DFT results

With r2SCAN, we obtain for ordered K0.5Na0.5PaO3 [R3, no. 146] a calculated VBM–CBM gap of 3.47 eV.